First-principles data

[r²SCAN ΔSCF on r²SCAN+rVV10 geometries] SiO2(101) (α-cristobalite, single SiOH: 4.9 nm⁻²), C atom (in C7H10HfN; bonded to 2 H, N and Hf) of the adsorbed product of the step O-Hf(C5H5)(NMe2)2* → O-Hf(C5H5)(NMeCH2)* + HNMe2 (earlier: HfCp(NMe2)3 binds at O-H and loses NMe2 as HNMe2), 0.61 nm⁻² coverage (remark: its lab check passed, but had no case like this; the product may have lower forms): C 1s core ionization energy (relative to the vacuum level of the surface with no adsorbate, calibrated using one experimental peak) = 288.79 eV